First-principles data

amorphous InGaZnO4 of low density (5.24 g/cm³), O atom (bonded to 1 In and 2 Ga; 3.63 Å from the defect) at an O vacancy holding two H (charge 0; as two H on metals; the missing O was bonded to 2 Ga and 2 Zn; nearest metals Ga at 1.8 Å, Zn at 2.1 Å, Ga at 2.7 Å, Zn at 2.7 Å and Zn at 3.6 Å) by r²SCAN (remark: such values missed their lab check; a learned potential made the glass; includes a lasting rearrangement of the glass) => ¹⁷O quadrupole coupling C_Q (eQV_zz/h) 4.99 MHz, EFG asymmetry parameter η 0.27
amorphous In-Ga-Zn oxide (In:Ga:Zn = 10:1:1), O atom (bonded to 3 In; 3.95 Å from the defect) at interstitial H (charge -1; as a hydroxyl; nearest metals In at 2.6 Å, Ga at 2.7 Å, In at 2.7 Å, In at 2.7 Å and In at 2.8 Å) by LAK on r2SCAN geometries (remark: such values missed their lab check; a learned potential made the glass; it may ionize in a larger cell; metals trap two of the electrons, and in HSE06 such forms are almost never as stable as charge +1) => ¹⁷O quadrupole coupling C_Q (eQV_zz/h) 5.40 MHz
amorphous multicomponent oxide with In, Ga and Zn cations in a mole ratio of 3:1:2, O atom (bonded to 4 In; 2.90 Å from the defect) at an O vacancy holding one H (charge +1; as H on metal; the missing O was bonded to 3 In and 1 Zn; nearest metals Zn at 2.0 Å, In at 2.2 Å, In at 2.5 Å, In at 2.5 Å and In at 3.6 Å) by LAK on r2SCAN geometries (remark: such values missed their lab check; a learned potential made the glass) => ¹⁷O quadrupole coupling C_Q (eQV_zz/h) 2.63 MHz
amorphous In-Ga-Zn oxide (In:Ga:Zn = 2:1:1), O atom (bonded to 2 In and 2 Zn; 2.68 Å from the defect) at an O vacancy holding one H (charge +1; as H on metal; the missing O was bonded to 1 In, 1 Ga and 2 Zn; nearest metals In at 1.9 Å, Zn at 2.0 Å, Zn at 2.1 Å, Ga at 2.2 Å and Ga at 3.6 Å) by LAK on r2SCAN geometries (remark: such values missed their lab check; a learned potential made the glass) => ¹⁷O quadrupole coupling C_Q (eQV_zz/h) -2.20 MHz
a-In-Zn-O (cation ratio In:Zn = 1:1), O atom (bonded to 2 In and 2 Zn; to 3 In and 1 Zn without the defect; 2.25 Å from the defect) at an O vacancy holding two H (charge 0; as two H on metals; the missing O was bonded to 2 In and 1 Zn; nearest metals Zn at 1.9 Å, In at 2.0 Å, In at 2.1 Å, In at 3.1 Å and In at 3.4 Å) by r²SCAN (remark: such values missed their lab check; a learned potential made the glass; includes a lasting rearrangement of the glass) => ¹⁷O quadrupole coupling C_Q (eQV_zz/h) 2.78 MHz, EFG asymmetry parameter η 0.48
amorphous multicomponent oxide with In, Ga and Zn cations in a mole ratio of 4:1:1, O atom (bonded to 4 In; 2.98 Å from the defect) at an O vacancy holding one H (charge +1; as H on metal; the missing O was bonded to 3 In and 1 Zn; nearest metals In at 2.0 Å, In at 2.2 Å, Zn at 2.3 Å, In at 2.4 Å and Zn at 3.2 Å) by HSE06 on r2SCAN geometries (remark: such values missed their lab check; a learned potential made the glass) => ¹⁷O quadrupole coupling C_Q (eQV_zz/h) -1.34 MHz
In₂O₃ (amorphous), O atom (bonded to 3 In; 2.65 Å from the defect) at interstitial H (charge -1; as H on metal; nearest metals In at 1.9 Å, In at 2.0 Å, In at 2.9 Å, In at 3.1 Å and In at 3.1 Å) by LAK on r2SCAN geometries (remark: such values missed their lab check; a learned potential made the glass; usually not the lowest form at this charge) => ¹⁷O quadrupole coupling C_Q (eQV_zz/h) 4.34 MHz
a-In-Ga-O (cation ratio In:Ga = 1:1), O atom (bonded to 2 In and 1 Ga; 3.83 Å from the defect) at interstitial H (charge +1; as a hydroxyl; nearest metals In at 2.7 Å, In at 2.7 Å, In at 2.9 Å, Ga at 2.9 Å and In at 3.0 Å) by r²SCAN (remark: such values missed their lab check; a learned potential made the glass) => ¹⁷O quadrupole coupling C_Q (eQV_zz/h) 3.88 MHz, EFG asymmetry parameter η 0.70